With DFT (PBE), we obtain for monoclinic Ni7PtGeSi3 (No. 6) (remark: doubtful: the cell and its end members may not have kept one structure) an energy of mixing from Ni8GeSi3 and Pt8GeSi3 in the Pm structure of 2.310 meV/atom.